Computed values

Formula  measured  Method  Remark  Result
rhombohedral KPrTe2 (10-14) with a cubic TiRu (100) overlayer  -  r2SCAN+rVV10  -  shortest interatomic distance across the interface 2.59 Å; interfacial dipole energy 0.37 eV
cubic silicon (110)/cubic zinc sulfide (110) heterostructure  the interface of Si with ZnS: valence band offset = 0.7 eV (in size, (111) face)  r2SCAN+rVV10 with dielectric-dependent hybrid r2SCAN band edges  -  valence-band offset (Si minus ZnS) 2.01 eV
Pb on BAs(001)  -  r²SCAN  -  interfacial energy per unit area (γ_int) 0.55 J m-2
a-Sc0.9Si0.1O1.55 in contact with 4H-SiC  -  r2SCAN with hybrid band edges  a learned potential made the glass  valence-band offset ΔEv (barrier for holes) 2.059 eV
orthorhombic antiperovskite Sr3SiO (001)/cubic strontium titanate (110) heterostructure  -  r2SCAN+rVV10 with HSE06 band edges  -  valence-band offset (Sr3SiO minus SrTiO3) 3.51 eV; conduction-band offset (Sr3SiO minus SrTiO3) 0.86 eV
orthorhombic molybdenum trioxide (100)/hexagonal gallium nitride (11-20) heterostructure  -  r2SCAN+rVV10 with HSE06 band edges  -  valence-band offset (MoO3 minus GaN) -1.85 eV; conduction-band offset (MoO3 minus GaN) -1.84 eV
trigonal barium zincate (10-10) with a body-centered tetragonal indium (101) overlayer  -  r2SCAN+rVV10  this method failed a lab check: work of separation  work per unit area to separate the interface into two free surfaces 0.98 J m-2
a-Ta0.7Ti0.3O2.35 in contact with molybdenum disulfide monolayer  -  r²SCAN  a learned potential made the glass; this method failed its lab check  volumetric mass density of the gate dielectric 5.950 g/cm3; high-frequency dielectric constant of the insulator 4.179